YScC (P2/m) / HSE06 / ΔH_f -0.50 eV atom⁻¹